| formula | space group | system | experimental value | functional | remark | result |
|---|---|---|---|---|---|---|
| NbSSe | R3m, rhombohedral | - | - | PBE+D3(BJ) | - | lattice parameter a 3.357 Å; length of lattice vector c 18.09 Å; ρ 5.756 g/cm3; mean nearest-neighbor separation 2.504 Å; average interlayer distance d 6.029 Å |
| GaAlO3 | R3c | neutral O vacancy, 40-atom cell, from the pure elements | - | PBE+D3 | doubtful: it includes the strain energy of another functional's geometry | defect formation enthalpy ΔH_f 5.34 eV |
| NbC | P63/mmc, hexagonal | (10-10) surface plane, thickness t = 9.6 Å | NbC (Fm-3m): work function 4.02 eV (298 K) | PBE | - | vacuum work function 3.80 eV |
| SnSi3 | R3, rhombohedral | Al_Sn (site 3 of 3), 1/6 substitution | - | PBE | - | ΔE_sub 0.16 eV |
| Al8As3PSb4 | I-4m2, tetragonal | - | - | HSE06 | doubtful: it includes the strain energy of another functional's geometry | Al2AsSb–Al2PSb mixing energy (P-4m2 endmembers as reference) 1.375 meV per atom |
| Ti4TeS3 | P-6m2, hexagonal | W_Ti (3-fold site), 6.25% W doping | - | PBE | - | electronic DOS in a window of about ±0.4 eV centered on the Fermi energy 0.725 states/eV per atom |
| A-type Sc2O3 | - | (0001) surface plane, thickness t = 5.5 Å | - | PBEsol | - | valence band maximum below the vacuum level 7.13 eV |
| rock-salt InN | Fm-3m | - | bulk modulus 163 GPa (rock-salt, high-pressure phase, zero-pressure value, energy-dispersive XRD) | PET-MAD-S 1.6 (machine-learned potential) | - | bulk modulus B 187 GPa |
| YSc2N3 | Cmcm, orthorhombic | (0 0 1) surface plane, thickness t = 11.7 Å | - | r2SCAN | - | valence band maximum below the vacuum level 3.41 eV |
| YAlInN3 | P3m1, trigonal | (11-20) surface plane, thickness t = 6.5 Å | - | r2SCAN | - | surface energy 1.61 J m-2 |
| PbMnCl2I2 | P2/m | sheet, 1 layer | - | PBE+D3(BJ) | - | largest on-site spin moment 4.433 Bohr magnetons |
| W2AuAl5 | P4/mmm, tetragonal | v_Au⁰, 32 atoms per supercell, pure elements as reference | - | PBE | - | defect formation enthalpy ΔH_f 0.92 eV |
| SnGe2SeTe2 | P3m1, trigonal | - | - | PBE | - | mean atomic volume 28.4 A^3/atom |
| ScAl3N4 | P3m1, trigonal | (11-20) surface plane, thickness t = 6.4 Å | - | r2SCAN | - | valence band maximum below the vacuum level 5.22 eV |
| Sc2VN3 | P-3m1, trigonal | Cd_V, 1/4 substitution | - | optB88-vdW | - | electronic DOS in a window of about ±0.4 eV centered on the Fermi energy 0.316 states/eV per atom |
| fluorite CaF2 | - | - | band gap 12.0 eV (approximate value) | HSE06@PBE | - | calculated band gap 9.47 eV |